First-principles data

Crystal  Case  Theory  Remark  Result
transition state of the gas-phase ligand exchange Pt(CH3)3Cp + AlCl3 → Pt(CH3)3Cl + AlCpCl2  2-step reaction in the singlet state, step 1  ωB97X-D3(BJ)  -  r(Al–C) for the bond made in the reaction 2.11 Å; MBO(Al–C) for the bond formed during the reaction 0.55
the transition state of the gas-phase ligand exchange CoCp2 + Al(CH3)3 → Co(CH3)Cp + Al(CH3)2Cp  doublet path, step 1 of 2  ωB97X-D3(BJ)  spin-contaminated  r(Al–C) for the bond made in the reaction 2.38 Å; MBO(Al–C) for the bond formed during the reaction 0.38
reactant complex (RC) for Al(C2H5)3 + CH3C(O)OH → Al(CH3C(O)O)(C2H5)2 + C2H6 (protolysis, gas phase)  singlet state  ωB97X-D3(BJ)  -  scissile Al–C bond distance 2.02 Å; MBO of the Al–C bond that breaks in the reaction 0.89; scissile H–O bond distance 0.99 Å; MBO of the H–O bond that breaks in the reaction 0.89; r(Al–O) for the bond made in the reaction 1.97 Å; MBO(Al–O) for the bond formed during the reaction 0.48
post-reaction complex for the gas-phase silyl transfer Al(CH3)3 + Si2Cl6 → Al(SiCl3)(CH3)2 + SiCl3CH3  singlet state  ωB97X-D3(BJ)  -  scissile Al–C bond distance 4.01 Å; MBO of the Al–C bond that breaks in the reaction 0.00; length of the silicon–silicon bond that breaks during the reaction 4.37 Å; Mayer bond index of the scissile Si–Si bond 0.00; r(Al–Si) for the bond made in the reaction 2.44 Å; MBO(Al–Si) for the bond formed during the reaction 0.79